Calculated properties

* I atom on Si-terminated PtSi(011) with axes b < a < c and a PF3 precoverage of 4.4 nm⁻², lateral cell area: 1.58 nm²: r²SCAN+rVV10//rev-vdW-DF2 (remark: the same calculation in rev-vdW-DF2 missed its lab check on clean surfaces; the layer rearranges into a lower form than its reference; an adsorbed state may be short-lived; the search may have missed a lower arrangement of the layer) adsorption energy (negative if bound) -2.15 eV, change in adsorption energy from the clean surface (positive if weaker) 0.73 eV
* CH3N(CH3)CH2C(CH3)O* on Al/Cu-terminated η2-CuAl(001), Miller indices in the b < c < a setting: r²SCAN+rVV10//rev-vdW-DF2 (remark: the same calculation in rev-vdW-DF2 missed its lab check) adsorption energy (negative if bound) -2.95 eV, formation energy (against CH4(g), H2O(g), NH3(g) and H2(g)) 3.16 eV
* SiH3Cl* on Cl-precovered Ni-terminated δ-Ni2Si(100) (cell axes ordered b < a < c, 5.7 Cl per nm²), lateral cell area: 1.05 nm²: rev-vdW-DF2 (remark: this method missed its lab check on clean surfaces; the layer rearranges into a higher form than its reference, and a lower one may exist) adsorption energy (negative if bound) -1.42 eV
* SiH4(ads) on NbSi2(10-12) with Si termination and a precoverage of 13.7 Si/nm², lateral cell area: 1.53 nm²: optB88-vdW//rev-vdW-DF2 (remark: the same calculation in rev-vdW-DF2 missed its lab check on clean surfaces; the layer has a lower arrangement that the search missed) adsorption energy (negative if bound) -0.35 eV
* Zr(NMe2)4 adsorbed on 4H-SiC(0001), with one H on each top Si atom, coverage 1.02 per nm², intact: RPBE-D3//r²SCAN+rVV10 (remark: not checked against measurements) adsorption energy (negative if bound) -0.69 eV
* Ta(NtBu)(NEt2)3 adsorbed on bare GaN(10-10), undissociated, 0.55 molecules/nm²: RPBE-D3//r²SCAN+rVV10 (remark: not checked against measurements; partly dissociated, with a bond stretched by over 18%) adsorption energy (negative if bound) -3.15 eV
* CoCp(CO)2 adsorbed on fluorinated monoclinic ZrO2(-111), with 18.0 F per nm², undissociated, 0.75 molecules/nm²: RPBE-D3//r²SCAN+rVV10 (remark: not checked against measurements; the surface is metastable, as it has a lower form; a bond of the surface opens) adsorption energy (negative if bound) -0.53 eV
* ZnEt2 adsorbed on bare diamond(100), with symmetric dimers (2×1), coverage 0.99 per nm², intact: HSE06-D3//r²SCAN+rVV10 (remark: the same calculation in r2SCAN+rVV10 missed its lab check; at best metastable, as a reacted form is lower in r2SCAN+rVV10) adsorption energy (negative if bound) -0.93 eV
* I atom on Al-terminated θ-CuAl2 (001) in the presence of 19.2 adsorbed H per nm², lateral cell area: 1.46 nm²: r²SCAN+rVV10//rev-vdW-DF2 (remark: the same calculation in rev-vdW-DF2 missed its lab check on clean surfaces; the layer rearranges into a higher form than its reference, and a lower one may exist) adsorption energy (negative if bound) -2.72 eV, change in adsorption energy from the clean surface (positive if weaker) 0.26 eV
* adsorbed AlH(CH3)2 on iPr-dad-precovered (1.2 nm⁻²) Al/Ni-terminated NiAl(110), 1.64 nm² cell, iPr-dad: 1,4-diisopropyl-1,4-diazabutadiene: r²SCAN+rVV10//rev-vdW-DF2 (remark: the same calculation in rev-vdW-DF2 missed its lab check on clean surfaces) adsorption energy (negative if bound) -2.13 eV
* Hf(NEtMe)4 adsorbed on hydroxylated β-Ga2O3(010), with 5.8 terminal OH and 5.8 bridging OH per nm², undissociated, 0.49 molecules/nm²: RPBE-D3//r²SCAN+rVV10 (remark: not checked against measurements; at best metastable, as a reacted form is lower in r2SCAN+rVV10) adsorption energy (negative if bound) -1.17 eV
* C2H6 adsorbed on Si(100)-(2×1), with one NH2 and one H on each dimer, and every NH2 on the same side of the row, coverage 0.85 per nm², intact: rev-vdW-DF2//r²SCAN+rVV10 (remark: not checked against measurements) adsorption energy (negative if bound) -0.21 eV
* Cl on Al3Ta(110), Al-terminated and precovered with 17.2 Al adatoms/nm², lateral cell area: 1.4 nm²: optB88-vdW//rev-vdW-DF2 (remark: the same calculation in rev-vdW-DF2 missed its lab check on clean surfaces) adsorption energy (negative if bound) -3.73 eV, change in adsorption energy from the clean surface (positive if weaker) 0.17 eV
* MoH2(EtCp)2 adsorbed on Mo(110) precovered with 9.1 H per nm², lateral cell area: 1.75 nm²: rev-vdW-DF2 (remark: this method missed its lab check on clean surfaces; an adsorbate's ring lies on the surface, and has nearly left its metal) adsorption energy (negative if bound) -4.39 eV
* TiCpCl3 adsorbed on Si-terminated C54-TiSi2(111) precovered with 17.6 Ti per nm², lateral cell area: 1.36 nm²: optB88-vdW//rev-vdW-DF2 (remark: the same calculation in rev-vdW-DF2 missed its lab check on clean surfaces; the program warned about an electronic state; an adsorbed state may be short-lived; it may split as it lands) adsorption energy (negative if bound) -4.62 eV
* (CH3)3CNH2 on the Ru(0001) surface at a 2,3-dimethyl-1,3-butadiene precoverage of 1.3 molecules nm⁻², 1.59 nm² cell, dmbd: 2,3-dimethylbutadiene: optB88-vdW//rev-vdW-DF2 (remark: the same calculation in rev-vdW-DF2 missed its lab check on clean surfaces) adsorption energy (negative if bound) -1.24 eV
* Ta(NtBu)(NEt2)3 adsorbed on Si0.5Ge0.5(100), with OH on each dimer's Si and H on its Ge, on alternate sides of the row, undissociated, 0.41 molecules/nm²: rev-vdW-DF2//r²SCAN+rVV10 (remark: not checked against measurements; one random arrangement of the alloy) adsorption energy (negative if bound) -1.04 eV
* InMe3 adsorbed on fluorinated anatase TiO2(001), with 4.7 terminal F per nm², undissociated, 0.78 molecules/nm²: RPBE-D3//r²SCAN+rVV10 (remark: not checked against measurements; the real surface's reconstruction is left out; a bond of the surface opens) adsorption energy (negative if bound) -0.73 eV
* NH3 adsorbed at Ir(111) with 2.5 nm⁻² of pre-adsorbed Me-amd, 1.61 nm² cell, Me-amd: N,N'-dimethylacetamidinate: RPBE//rev-vdW-DF2 (remark: the same calculation in rev-vdW-DF2 missed its lab check on clean surfaces) adsorption energy (negative if bound) -0.20 eV
* AsH3 adsorbed on a free monolayer of MoS2, with one top S in 16 missing, coverage 0.72 per nm², intact: RPBE-D3//r²SCAN+rVV10 (remark: not checked against measurements) adsorption energy (negative if bound) -0.32 eV
* EtSH adsorbed on fluorinated α-Al2O3(1-102), with 8.2 terminal F and 8.2 bridging F per nm², undissociated, 0.82 molecules/nm²: RPBE-D3//r²SCAN+rVV10 (remark: not checked against measurements; the surface is metastable, as it has a lower form; a bond of the surface opens) adsorption energy (negative if bound) -0.63 eV
* acetic acid adsorbed on Ge(100)-(2×1), with one SH and one H on each dimer, and every SH on the same side of the row, undissociated, 0.78 molecules/nm²: HSE06-D3//r²SCAN+rVV10 (remark: not checked against measurements) adsorption energy (negative if bound) -0.62 eV
* GaMe3 adsorbed on α-quartz SiO2(10-10) with 7.6 vicinal silanols per nm², coverage 0.76 per nm², intact: rev-vdW-DF2//r²SCAN+rVV10 (remark: the same calculation in r2SCAN+rVV10 missed its lab check) adsorption energy (negative if bound) -0.57 eV
* AlH(CH3)2 adsorbed on Al/Co-terminated CoAl(110) precovered with 6.6 Cl per nm², 0.91 nm² cell: r²SCAN+rVV10//rev-vdW-DF2 (remark: the same calculation in rev-vdW-DF2 missed its lab check on clean surfaces; the slab's lower magnetic state isn't used) adsorption energy (negative if bound) -2.26 eV